First-principles data

MgZnSeS (R3m) was studied in HSE, where its cell volume per atom equals 23.0 Å³ per atom.